- gaseous CH3C(CH3)O, 10 Pa in 100 Pa of N2: unimolecular rate theory on PBE0-D3(BJ) (remark: the same calculation in ωB97M-V missed its lab check on main-group rates; faster routes may be missing) log10 of the upper limit to the total single-step unimolecular decomposition rate in s⁻¹ at 100 °C -29.8, log10 of the upper limit to the total single-step unimolecular decomposition rate in s⁻¹ at 200 °C -19.5, log10 of the upper limit to the total single-step unimolecular decomposition rate in s⁻¹ at 300 °C -12.8, log10 of the upper limit to the total single-step unimolecular decomposition rate in s⁻¹ at 400 °C -8.2, temperature giving an upper bound of 0.01 s⁻¹ on the total first-order rate constant for one-step unimolecular decomposition 630 °C